Computed values

Formula  Space group  Case  Functional  Valence band maximum below the vacuum level [eV]
Ge2TeBr2  R-3m  (0001) surface  r²SCAN+rVV10  6.00